Calculated properties

SnZnTe₂, atomically thin sheet, in-plane strain: +1.5%, biaxial by PET-MAD-S 1.6 (machine-learned potential) (remark: without LO-TO splitting) -> ω_max(Γ) 205 1/cm
L12 Pt₃Ni by PBE (remark: doubtful) -> spin polarization near the Fermi level -39.24 %
PtPdSi (space group F4̄3m, No. 216) by PET-OMat-S (machine-learned potential) -> volume per atom 15.7 Å3/atom
Ba₂HfO₄ (space group I4/mmm, No. 139) by PBEsol (remark: without LO-TO splitting) -> ω_max(Γ) 544 1/cm
Ga₂B₂PSb₃ (space group R3m, No. 160) by PBEsol -> mass density 5.535 g/cm3, mean nearest-neighbour (NN) spacing 2.256 angstrom, cell length a 3.867 angstrom, unit-cell parameter c 38.74 angstrom, mean distance between the boron site and the 4 closest atoms 2.290 angstrom
ReSSe (space group R3m) by PBE+D3(BJ) -> volume per atom 18.0 Å3/atom
Al₄Nb₃C₆ (space group R3̄m, No. 166) by PET-OMat-S (machine-learned potential) (remark: without LO-TO splitting) -> ω_max(Γ) 785 1/cm
PbTi₂HfS₆ (space group P4/mmm, No. 123) by SevenNet-0 (machine-learned potential) (remark: doubtful: it relaxed to a cell whose proportions differ from the given one's by over 8%) -> frequency of the lowest Γ-point optical mode (negative values denote imaginary frequencies) -152.7 1/cm
rock-salt titanium mononitride, under 12 GPa pressure by MEAM (force field) (remark: without LO-TO splitting) -> ω_max(Γ) 495 1/cm
Li₂NbOsO₆ (space group R3, No. 146) by SCAN -> near-Fermi-level density of states (DOS, window half-width ≈ 0.2 eV) 0.591 states/eV per atom
HfGeSiS6 (space group P2) by MACE-MPA-0 (machine-learned potential) -> ΔH_f -0.52 eV per atom
LiZnSb (lithium zinc antimonide) (space group P4/nmm, No. 129), (100)-plane biaxial strain: +1.5% by PBE -> volume per atom 21.5 Å3/atom
Mg2CuZnO4 (space group P4/mmm) by r2SCAN+rVV10 (remark: doubtful: it includes the strain energy of another functional's geometry) -> ΔH_f -2.13 eV per atom
GeSi₂O₆ (space group C2, No. 5), uniaxially strained by +2.4% along [100] by rigid-ion Morse (force field) -> volume per atom 13.9 Å3/atom
TeTiO₄ (space group Cmmm, No. 65) by SevenNet-l3i5 (machine-learned potential) -> volume per atom 12.4 Å3/atom
TaMoSe₄, atomically thin sheet, in-plane uniaxial ε = -2%, ⊥ shortest lattice translation by PBEsol -> vacuum work function 5.46 eV
Ba₃HfTi₂O₉ (space group Amm2, No. 38) by r2SCAN -> volume per atom 13.6 Å3/atom
H2CoO2 (space group P-3m1), +1.6% biaxial strain in the (0001) plane, other dimensions held by r2SCAN+rVV10 -> mean nearest-neighbour (NN) spacing 1.195 angstrom, minimum first-shell distance around O 0.969 angstrom, d_max from O to its first coordination shell 0.969 angstrom
ZrNbO₄ (space group P4̄m2, No. 115) by r2SCAN -> near-Fermi-level density of states (DOS, window half-width ≈ 0.2 eV) 0.647 states/eV per atom
Cd₂Zn₂S₃Se (space group R3m, No. 160), uniaxially strained by +1.5% along [0001] by Stillinger-Weber (force field) -> volume per atom 23.0 Å3/atom
GaSe (gallium(II) selenide), atomically thin sheet by PBE -> cell length a 3.814 angstrom, mean nearest-neighbour (NN) spacing 2.483 angstrom, vertical distance between the top and bottom atoms 4.820 angstrom
Al₃P₂As (space group P3m1, No. 156), (0001)-plane biaxial strain: +0.8% by PBE -> electron effective mass 0.34 m0
P2OSe2 (space group P4/nmm) by LDA -> calculated bandgap energy 0.00 eV
Hf₂NbVO₈ (space group Cmm2, No. 35) by PBE -> largest on-site spin moment 1.674 μ_B